Calculated properties

formula & functional & remark & result \\
\hline
Im-3m Mo(110) on Fm-3m ThN(110) & r2SCAN+rVV10 & - & work of separation 3.06 J/m2; d_min (film–substrate) 2.02 Å; ΔΦ (Mo relative to ThN) 1.66 eV \\
rosiaite-type PbSb2O6(10-12) with a hexagonal MgTe(11-20) overlayer & r2SCAN+rVV10 & - & work of separation 1.43 J/m2; d_min (film–substrate) 1.93 Å; interfacial dipole shift 0.397 eV \\
tetragonal MoSi2(001) with a cubic ScS(100) overlayer & r2SCAN+rVV10 & - & work of separation 1.84 J/m2; d_min (film–substrate) 2.70 Å; ΔΦ (ScS relative to MoSi2) -1.69 eV \\
fcc Cu(100) with a monoclinic Nb2Se(100) overlayer, lattice match 3 & r2SCAN+rVV10 & - & work of separation 2.33 J/m2; d_min (film–substrate) 2.38 Å; ΔΦ (Nb2Se relative to Cu) -0.603 eV \\
cubic Si(110) with an orthorhombic Rb2Se3(010) overlayer, lattice match 3 & r2SCAN+rVV10 & - & work of separation 0.797 J/m2; d_min (film–substrate) 2.40 Å; interfacial dipole shift -2.98 eV \\
orthorhombic TlF(100) with a monoclinic Ta2O5(100) overlayer & r2SCAN+rVV10 & - & work of separation 0.758 J/m2; d_min (film–substrate) 2.08 Å; interfacial dipole shift 1.96 eV \\
cubic TaN(100) with a tetragonal PdHg(111) overlayer & r2SCAN+rVV10 & - & work of separation 1.86 J/m2; d_min (film–substrate) 2.26 Å; ΔΦ (PdHg relative to TaN) 1.45 eV \\
cubic GeTe(100) with a tetragonal MgF2(100) overlayer & r2SCAN+rVV10 & - & work of separation 0.231 J/m2; d_min (film–substrate) 3.26 Å; interfacial dipole shift 0.317 eV \\
P6222 NbGe2(10-10) on P4/nmm CaHI(001) & r2SCAN+rVV10 & this method failed a lab check: work of separation & work of separation 0.516 J/m2 \\
C15 LuIr2(111) with a rutile IrO2(101) overlayer & r2SCAN+rVV10 & - & work of separation 4.93 J/m2; d_min (film–substrate) 2.04 Å; ΔΦ (IrO2 relative to LuIr2) 1.31 eV \\
Pnma LaYO3(100) on Pa-3 PtP2(110) & r2SCAN+rVV10 & - & work of separation 1.34 J/m2; d_min (film–substrate) 2.16 Å; interfacial dipole shift -1.22 eV \\
orthorhombic Si2N2O(010) with a rhombohedral RbSmSe2(10-14) overlayer & r2SCAN+rVV10 & - & work of separation 1.73 J/m2; d_min (film–substrate) 2.32 Å; interfacial dipole shift -2.01 eV \\
fcc Cu(111) with a hexagonal Nb5N6(0001) overlayer, lattice match 2 & r2SCAN+rVV10 & - & work of separation 2.32 J/m2; d_min (film–substrate) 2.56 Å; ΔΦ (Nb5N6 relative to Cu) -1.45 eV \\
monoclinic BiVO4(010) with a ferroelectric orthorhombic HfO2(100) overlayer, lattice match 2 & r2SCAN+rVV10 & - & work of separation 2.33 J/m2; d_min (film–substrate) 2.22 Å; interfacial dipole shift 0.128 eV \\
ilmenite-type ZnTiO3(10−14)–Rh(111) interface & r2SCAN+rVV10 & this method failed a lab check: a work of adhesion's change between two substrates & work of separation 1.36 J/m2; interfacial work of adhesion (bounded above by 2γ of the metal) 1.36 J/m2; θc 119 deg \\
orthorhombic BaSiO3(001) with a hexagonal BeO(10-10) overlayer & r2SCAN+rVV10 & - & work of separation 1.53 J/m2; d_min (film–substrate) 1.64 Å; interfacial dipole shift 1.92 eV \\